Within rMS-RPBEl, a slab cut parallel to the (101) plane of Ca₂LaAu₂ (thickness: approx. 8 Å, indexing: ordered cell, substitution: Sr for outermost Ca) is found to have a work function φ of 2.53 eV.
A Sb-on-Sn substitution (Sb_Sn) (site 2 of 2) in a sheet of HfSn₂PtSe₈ (1-in-6 replacement) was studied in r²SCAN, where its work function φ equals 5.54 eV.
Within LDA, the (1 0 0) CaIrNiP₂ surface in I-4m2 (slab thickness = 5.9 Å) is found to have a work function φ of 4.25 eV.
Within LDA, the (3 1 1) face-centered cubic iridium surface (slab thickness = 3.5 Å) is found to have a work function φ of 5.22 eV. Experimentally, Ir (Fm-3m) has a work function of 5.3 eV (polycrystal, Richardson value with fitted prefactor, thermionic emission).
the (1 1 0) Ti₂FeIr surface in Fm-3m (slab thickness = 8.5 Å) was studied in LDA, where its work function φ equals 4.68 eV.
the (1 1 1) MgGa₃ surface in Pm-3m (slab thickness = 11.9 Å) was studied in LDA (remark: doubtful), where its work function φ equals 4.10 eV.
Within GGA-PBEsol, the (1 1 0) CaYAuSn surface in F-43m (slab thickness = 7.8 Å) is found to have a work function φ of 3.49 eV.
the (0 1 0) ordered MoSi₀.₅Ge₁.₅ surface in Cm (slab thickness = 6.5 Å) was studied in HSE, where its work function φ equals 4.64 eV.
Within r²SCAN, the (1 0 0) CaNi₄Sb₂ surface in I4/mcm (slab thickness = 7.6 Å) is found to have a work function φ of 4.41 eV.
Within r²SCAN, the (0 1 0) La₃Pd₃Ge surface in Imm2 (slab thickness = 4.3 Å) is found to have a work function φ of 3.04 eV.
A slab cut parallel to the (10-10) plane of ScPtSn (thickness ≈ 8 Å, Ni substituted for the outermost Pt) was studied in HSE, where its work function φ equals 4.70 eV.
The (100) surface of SrCaAg in I4mm (5.7 Å film) was studied in LDA, where its work function φ equals 2.18 eV.